Simulation summary

At the LDA level, PtPdCr$_6$N$_2$ (Fm$\bar{3}$m, cubic) (remark: doubtful: the cell and its end members may not have kept one structure) shows an energy relative to the composition-weighted average of Cr$_3$PtN and Cr$_3$PdN in their Pm$\bar{3}$m forms of -0.630 meV atom⁻¹.